tetragonal HfRhNiZn in I$\bar{4}$m2
functional: HSE06
D(E) averaged from about 0.4 eV below to about 0.4 eV above E$_{F}$: 0.290 states/eV per atom

hexagonal AuCu$_{2}$Sn$_{3}$ in P6$_{3}$/mmc, $\mathrm{V_{Au}}^{0}$, 36 atoms per supercell
functional: SG4
D(E) averaged from about 0.4 eV below to about 0.4 eV above E$_{F}$: 0.348 states/eV per atom

tetragonal ordered Zr$_{0.5}$Ti$_{0.5}$N in P4mm, $\mathrm{Mo_{Zr}}$ (site 4 of 4), 25% Mo doping
functional: rMS-RPBEl
D(E) averaged from about 0.4 eV below to about 0.4 eV above E$_{F}$: 0.478 states/eV per atom

tetragonal FePtPdNi in I$\bar{4}$m2, $\mathrm{Ni_{Pd}}^{0}$, 32 atoms per supercell
functional: PBEsol
D(E) averaged from about 0.4 eV below to about 0.4 eV above E$_{F}$: 1.051 states/eV per atom
spin polarization ratio near the Fermi energy: -33.90 %
cell spin magnetic moment: 34.6 Bohr magnetons
maximum site-projected spin moment: 3.093 Bohr magnetons